According to r2SCAN+rVV10, AlBN$_{2}$ (Cm) (biaxially strained by +1.5% in the (001) plane) has a computed band gap of 3.5 eV.
At the M06-SX level, CsPdBr3 (C2/m) (+4.5% biaxial strain in the (100) plane) shows a computed band gap of 3.2 eV.
At the r2SCAN level, Sr$_{2}$BaS$_{3}$ (P$\bar{3}$m1) shows a computed band gap of 2.7 eV.
According to HSE03, FeV$_{3}$O$_{6}$ (R3) (remark: doubtful) has a computed band gap of 1.3 eV.
According to mBEEF, Ti2Ta2Ru (I4/mmm) has a computed band gap of 0.0 eV.
According to r2SCAN0, ZnHg$_{3}$STe$_{3}$ (R3m) has a computed band gap of 1.3 eV.
According to vdW-DF2, Sc$_{2}$CuPd (Fm$\bar{3}$m) has a computed band gap of 0.0 eV.
At the HSE06 level, ZnHg$_{3}$SeTe$_{3}$ (Pmm2) (biaxially strained by +1.6% in the (001) plane) shows a computed band gap of 0.3 eV.